When the (1 1 0) face of CaY$_2$Ru [P4/mmm] (4.8 Å thick layer) is calculated with HSE (remark: doubtful: it includes the strain energy of another functional's geometry), the E$_{surf}$ is 0.93 J/m². We ran GGA-PBEsol on the (100) surface of Hg3Zn2Te5 [Imm2] (8.9 Å film) and found that its E$_{surf}$ is 0.22 J/m². When the (0 0 1) face of Cs$_3$H$_2$F [Immm] (6.5 Å thick layer) is calculated with DFT-LDA (remark: doubtful: it includes the strain energy of another functional's geometry), the E$_{surf}$ is 0.29 J/m². We ran HSE on the (0 0 1) face of ordered Zr$_{0.5}$Ti$_{0.5}$N [I4$_1$/amd] (4.4 Å thick layer) (remark: doubtful: it includes the strain energy of another functional's geometry) and found that its E$_{surf}$ is 1.52 J/m². We ran r²SCAN+SOC on the (0 0 1) face of HfTi$_2$Sb [Cmcm] (3.9 Å thick layer) (remark: doubtful: it includes the strain energy of another functional's geometry) and found that its E$_{surf}$ is 1.82 J/m². We ran SevenNet-0 (machine-learned potential) on the (10$\bar{1}$0) face of CaPd$_2$Sn [P6$_3$/mmc] (3.9 Å thick layer) and found that its E$_{surf}$ is 1.01 J/m². When the (0 0 1) face of Nb$_2$B$_3$ [Cmcm] (9.3 Å thick layer) is calculated with HSE12s (remark: doubtful: it includes the strain energy of another functional's geometry), the E$_{surf}$ is 3.35 J/m². When the (1 0 0) face of Cu$_2$Zn$_3$ [Fdd2] (4.3 Å thick layer) is calculated with HSEsol (remark: doubtful: it includes the strain energy of another functional's geometry), the E$_{surf}$ is 1.12 J/m².